Q: What does r2SCAN+rVV10//rev-vdW-DF2 give for the reaction Co(tmeda)Cl* + Al(CH3)3Cl* → Co(tmeda)(CH3)Cl* + Al(CH3)2Cl* on Al/Co-terminated CoAl(110) (tmeda: tetramethylethylenediamine) (remark: the same calculation in rev-vdW-DF2 missed its lab check; the energy of spin polarization is rev-vdW-DF2's; may be too high, as its change with spin is borrowed; a lower minimum lies just before the saddle; only an estimate, as no saddle converged; the slab's lower magnetic state isn't used)?
A: The activation barrier with respect to the separately adsorbed reactants is 0.59 eV.